Formula & Symmetry & Case & Method & Remark & Result & experiment \\
\hline
Ti2TaNbRu4 & R-3m & Zr substituting for Nb, 1 in 4 & PBEsol & - & density of states within about 0.4 eV of the Fermi level 1.029 states/eV per atom & - \\
ordered In0.5Ga0.5As & No. 8 & - & r²SCAN & - & theoretical widest gap near the Fermi level 0.293 eV; theoretical gap between filled and empty levels 0.293 eV & In0.5Ga0.5As (alloy, F-43m): band gap 0.81 eV \\
In4AlP4As & R3m & - & PBEsol & - & lattice constant a 4.127 Å; lattice constant c 50.61 Å; density 4.573 g/cm³; mean distance to the nearest neighbour 2.500 Å; shortest distance between two atoms 2.360 Å & - \\
A15 AlNb3 & - & W incorporated on the Nb sublattice (W_Nb), substituted fraction x = 1/24 & r²SCAN & - & lattice constant a 5.169 Å; mean distance from the doped site to its 14 nearest neighbours 2.973 Å; change in volume per atom -0.521 % & - \\
Bi2SSe2 & No. 166 & sheet, 3L & LDA & - & electron affinity 5.44 eV & - \\
Ni2LaGe2 & No. 139 & (100) facet, 4.2 Å thick film & PBEsol & doubtful & density of states within about 0.2 eV of the Fermi level 0.870 states/eV per atom & - \\
GaCaGeH & No. 156 & - & r²SCAN & - & theoretical band gap 0.73 eV & - \\
Al4ScYN6 & No. 8 & neutral missing Al atom (v_Al) (site 2 of 2), 36-atom supercell, referenced to the pure elements & PBEsol & - & defect formation energy 9.15 eV & - \\